DFT results

Q: What does DFT (PBEsol) give for Fe2TeSeS2 (Pm)?
A: The mean density of states in a window of roughly ±0.4 eV centred on E_F is 0.443 states/eV per atom and the alloy formation enthalpy from the P2/m parent compounds FeSeS and FeTeS is 9.191 meV/atom.